## Ag2SO4 [I-42m]
DFT (r2SCAN) results
mean Ag on-site force constant: 59 N/m
mean S on-site force constant: 1117 N/m
mean O on-site force constant: 329 N/m

## B7 Cl1 Cr3 O13 [F-43c]
r2SCAN+U and HSE06 results
maximum thickness-shear electromechanical coupling coefficient k²: 8.9 %
largest thin-film piezoelectric coefficient e<sub>31</sub>,f: 1.27 C/m2
largest energy harvesting figure of merit e<sub>31</sub>,f²/ε: 12.4 GPa